First-principles data

With r²SCAN with a full core hole, we obtain for an O atom (neighbours In at 2.04 Å (which has 6 O), In at 2.09 Å (6 O), In at 2.09 Å (5 O)) in amorphous InZnO_x (In/Zn = 5/1) (pristine, quenched model 5, 1 eV broadening, energies calibrated against the measured ZnO peak) (remark: not checked against measurements; a learned potential made the glass) a peak cross-section of the O K-edge absorption (1st of 4 peaks) of 0.94 Mb, a peak cross-section of the O K-edge absorption (2nd of 4 peaks) of 0.72 Mb, a peak cross-section of the O K-edge absorption (3rd of 4 peaks) of 0.71 Mb and a peak cross-section of the O K-edge absorption (4th of 4 peaks) of 0.51 Mb.
With LAK with a full core hole on r²SCAN geometries, we obtain for an O atom (neighbours Ga at 1.90 Å (which has 5 O), Ga at 1.99 Å (5 O), In at 2.22 Å (6 O), In at 2.37 Å (6 O)) in amorphous In-Ga-Zn oxide (In:Ga:Zn = 2:3:1) (defect-free, quenched sample 2, 1 eV broadening, energy scale calibrated to ZnO's measured peak) (remark: not checked against measurements; a learned potential made the glass) a peak cross-section of the O K-edge absorption (1st of 3 peaks) of 1.71 Mb, a peak cross-section of the O K-edge absorption (2nd of 3 peaks) of 0.66 Mb and a peak cross-section of the O K-edge absorption (3rd of 3 peaks) of 0.66 Mb.
With r²SCAN with a full core hole, we obtain for an O atom (neighbours Ga at 1.83 Å (which has 4 O), Zn at 1.93 Å (4 O), Zn at 1.94 Å (4 O)) in amorphous GaZnO_x (Ga/Zn = 1/5) (pristine, quenched model 2, 1 eV broadening, energies calibrated against the measured ZnO peak) (remark: not checked against measurements; a learned potential made the glass) a peak cross-section of the O K-edge absorption (1st of 3 peaks) of 1.05 Mb, a peak cross-section of the O K-edge absorption (2nd of 3 peaks) of 0.52 Mb and a peak cross-section of the O K-edge absorption (3rd of 3 peaks) of 0.55 Mb.
With r²SCAN with half a core hole, we obtain for an O atom (neighbours Zn at 1.90 Å (which has 2 O), Zn at 1.96 Å (4 O), Zn at 2.03 Å (5 O), Zn at 2.08 Å (4 O); 2.83 Å from the defect) at an O vacancy (charge 0; the missing O was bonded to 1 In and 2 Zn; nearest metals Zn at 1.2 Å, In at 1.8 Å, Zn at 2.5 Å, Zn at 3.3 Å and Zn at 3.3 Å) in amorphous In-Ga-Zn oxide (In:Ga:Zn = 2:1:3) (1 eV broadening, energy scale calibrated to ZnO's measured peak) (remark: not checked against measurements; a learned potential made the glass) a peak cross-section of the O K-edge absorption (1st of 2 peaks) of 1.41 Mb and a peak cross-section of the O K-edge absorption (2nd of 2 peaks) of 0.42 Mb.
With LAK with a full core hole on r²SCAN geometries, we obtain for an O atom (neighbours Ga at 1.85 Å (which has 4 O), In at 2.15 Å (6 O), In at 2.20 Å (5 O)) in non-crystalline In–Ga–Zn oxide with [In]:[Ga]:[Zn] = 5:1:3 (pristine, quenched model 5, 1 eV broadening, energies calibrated against the measured ZnO peak) (remark: not checked against measurements; a learned potential made the glass) a peak cross-section of the O K-edge absorption (1st of 2 peaks) of 0.90 Mb and a peak cross-section of the O K-edge absorption (2nd of 2 peaks) of 0.93 Mb.
Calculations on an O atom (neighbours Ga at 1.93 Å (which has 5 O), In at 2.11 Å (6 O), In at 2.27 Å (6 O)) in non-crystalline In–Ga–Zn oxide with [In]:[Ga]:[Zn] = 1:4:1 (pristine, quenched model 2, 1 eV broadening, energies calibrated against the measured ZnO peak) with r²SCAN with half a core hole (remark: not checked against measurements; a learned potential made the glass) yield a peak cross-section of the O K-edge absorption (1st of 4 peaks) of 0.96 Mb, a peak cross-section of the O K-edge absorption (2nd of 4 peaks) of 0.89 Mb, a peak cross-section of the O K-edge absorption (3rd of 4 peaks) of 0.57 Mb and a peak cross-section of the O K-edge absorption (4th of 4 peaks) of 0.53 Mb.
Calculations on an O atom (neighbours Ga at 1.87 Å (which has 5 O), In at 2.19 Å (5 O), In at 2.19 Å (6 O)) in amorphous InGaO_x (In/Ga = 2/1) (pristine, quenched model 3, 1 eV broadening, energies calibrated against the measured ZnO peak) with r²SCAN with a full core hole (remark: not checked against measurements; a learned potential made the glass) yield a peak cross-section of the O K-edge absorption (1st of 3 peaks) of 1.08 Mb, a peak cross-section of the O K-edge absorption (2nd of 3 peaks) of 0.82 Mb and a peak cross-section of the O K-edge absorption (3rd of 3 peaks) of 0.79 Mb.
Calculations on an O atom (neighbours Ga at 1.83 Å (which has 4 O), Zn at 2.03 Å (4 O), Zn at 2.06 Å (4 O), In at 2.30 Å (6 O)) in non-crystalline In–Ga–Zn oxide with [In]:[Ga]:[Zn] = 1:3:2 (pristine, quenched model 5, 1 eV broadening, energies calibrated against the measured ZnO peak) with r²SCAN with a full core hole (remark: not checked against measurements; a learned potential made the glass) yield a peak cross-section of the O K-edge absorption (1st of 3 peaks) of 1.29 Mb, a peak cross-section of the O K-edge absorption (2nd of 3 peaks) of 0.54 Mb and a peak cross-section of the O K-edge absorption (3rd of 3 peaks) of 0.36 Mb.
Calculations on an O atom (neighbours Zn at 2.04 Å (which has 5 O), Zn at 2.04 Å (5 O), In at 2.11 Å (5 O), In at 2.13 Å (6 O)) in non-crystalline In–Ga–Zn oxide with [In]:[Ga]:[Zn] = 2:1:2 (pristine, quenched model 5, 1 eV broadening, energies calibrated against the measured ZnO peak) with LAK with a full core hole on r²SCAN geometries (remark: not checked against measurements; a learned potential made the glass) yield a peak cross-section of the O K-edge absorption (1st of 4 peaks) of 0.87 Mb, a peak cross-section of the O K-edge absorption (2nd of 4 peaks) of 1.13 Mb, a peak cross-section of the O K-edge absorption (3rd of 4 peaks) of 0.59 Mb and a peak cross-section of the O K-edge absorption (4th of 4 peaks) of 0.42 Mb.
With LAK with a full core hole on r²SCAN geometries, we obtain for an O atom (of a hydroxyl; neighbours Ga at 1.87 Å (which has 4 O), Ga at 2.06 Å (5 O); H at 0.972 Å; 0.97 Å from the defect) at interstitial H (charge +1; as a hydroxyl; nearest metals Ga at 2.4 Å, Ga at 2.5 Å, Ga at 2.6 Å, Ga at 2.8 Å and Ga at 3.1 Å) in amorphous InGaO_x (In/Ga = 1/5) (broadening of 1 eV, energy axis shifted so the ZnO peak matches experiment) (remark: not checked against measurements; a learned potential made the glass; includes a lasting rearrangement of the glass) a peak cross-section of the O K-edge absorption (1st of 2 peaks) of 1.41 Mb and a peak cross-section of the O K-edge absorption (2nd of 2 peaks) of 0.43 Mb.
With LAK with a full core hole on r²SCAN geometries, we obtain for an O atom (neighbours Ga at 1.86 Å (which has 4 O), Ga at 1.89 Å (4 O), In at 2.17 Å (7 O); 3.36 Å from the defect) at an O vacancy (charge +2; the missing O was bonded to 1 Ga and 2 Zn; nearest metals Zn at 2.3 Å, Zn at 2.4 Å, Zn at 2.9 Å, Ga at 3.0 Å and Ga at 3.1 Å) in amorphous In-Ga-Zn oxide (In:Ga:Zn = 1:3:6) (1 eV broadening, energy scale calibrated to ZnO's measured peak) (remark: not checked against measurements; a learned potential made the glass; includes a lasting rearrangement of the glass) a peak cross-section of the O K-edge absorption (1st of 3 peaks) of 1.44 Mb, a peak cross-section of the O K-edge absorption (2nd of 3 peaks) of 0.88 Mb and a peak cross-section of the O K-edge absorption (3rd of 3 peaks) of 0.39 Mb.
With r²SCAN with a full core hole, we obtain for an O atom (neighbours Zn at 1.86 Å (which has 3 O), Ga at 1.93 Å (4 O), Ga at 1.98 Å (5 O); 3.73 Å from the defect) at an O vacancy (charge +2; the missing O was bonded to 2 In and 1 Zn; nearest metals In at 2.5 Å, Zn at 2.6 Å, In at 2.7 Å, Ga at 3.3 Å and Ga at 3.6 Å) in InGaZnO$_{4}$ (amorphous, low density, 4.75 g/cm³) (broadening of 1 eV, energy axis shifted so the ZnO peak matches experiment) (remark: not checked against measurements; a learned potential made the glass; the structure isn't a minimum in HSE06; includes a lasting rearrangement of the glass) a peak cross-section of the O K-edge absorption (1st of 3 peaks) of 1.58 Mb, a peak cross-section of the O K-edge absorption (2nd of 3 peaks) of 0.50 Mb and a peak cross-section of the O K-edge absorption (3rd of 3 peaks) of 0.47 Mb.
With r²SCAN with a full core hole, we obtain for an O atom (neighbours Ga at 1.82 Å (which has 4 O), Ga at 1.93 Å (4 O), In at 2.08 Å (5 O); 2.7 Å from the defect) at an O vacancy (charge +2; the missing O was bonded to 2 In and 1 Ga; nearest metals In at 2.0 Å, In at 2.4 Å, Ga at 2.6 Å, Ga at 3.0 Å and Ga at 3.4 Å) in non-crystalline In–Ga–Zn oxide with [In]:[Ga]:[Zn] = 3:2:1 (broadening of 1 eV, energy axis shifted so the ZnO peak matches experiment) (remark: not checked against measurements; a learned potential made the glass) a peak cross-section of the O K-edge absorption (1st of 3 peaks) of 1.28 Mb, a peak cross-section of the O K-edge absorption (2nd of 3 peaks) of 1.01 Mb and a peak cross-section of the O K-edge absorption (3rd of 3 peaks) of 0.36 Mb.
With r²SCAN with half a core hole, we obtain for an O atom (neighbours Zn at 1.95 Å (which has 4 O), Zn at 1.98 Å (3 O), Ga at 2.00 Å (4 O), Zn at 2.10 Å (4 O); 2.28 Å from the defect) at an O vacancy (charge 0; the missing O was bonded to 2 Ga and 2 Zn; nearest metals Ga at 1.5 Å, Zn at 1.5 Å, Ga at 1.9 Å, Zn at 2.9 Å and Ga at 3.5 Å) in amorphous GaZnO_x (Ga/Zn = 1/2) (broadening of 1 eV, energy axis shifted so the ZnO peak matches experiment) (remark: not checked against measurements; a learned potential made the glass) a peak cross-section of the O K-edge absorption (1st of 2 peaks) of 1.25 Mb and a peak cross-section of the O K-edge absorption (2nd of 2 peaks) of 0.61 Mb.
With r²SCAN with half a core hole, we obtain for an O atom (neighbours Ga at 1.84 Å (which has 4 O), Ga at 1.90 Å (4 O), Ga at 1.90 Å (5 O)) in amorphous Ga-Zn oxide (Ga:Zn = 2:1) (defect-free, quenched sample 7, 1 eV broadening, energy scale calibrated to ZnO's measured peak) (remark: not checked against measurements; a learned potential made the glass) a peak cross-section of the O K-edge absorption (1st of 3 peaks) of 1.03 Mb, a peak cross-section of the O K-edge absorption (2nd of 3 peaks) of 0.84 Mb and a peak cross-section of the O K-edge absorption (3rd of 3 peaks) of 0.67 Mb.
Calculations on an O atom (neighbours In at 2.01 Å (which has 6 O), In at 2.10 Å (5 O), In at 2.14 Å (6 O)) in amorphous In2O3 (defect-free, quenched sample 5, 1 eV broadening, energy scale calibrated to ZnO's measured peak) with r²SCAN with half a core hole (remark: not checked against measurements; a learned potential made the glass) yield a peak cross-section of the O K-edge absorption (1st of 2 peaks) of 1.02 Mb and a peak cross-section of the O K-edge absorption (2nd of 2 peaks) of 0.91 Mb.